monoclinic Ag₂CsCl₂I (P2₁/m) / evGW@r2SCAN / computed minimum direct energy gap 4.571 eV
orthorhombic Sn₂CaO₅ (Cmcm) / DFT-LDA (remark: doubtful: it includes the strain energy of another functional's geometry) / formation enthalpy -2.2 eV atom⁻¹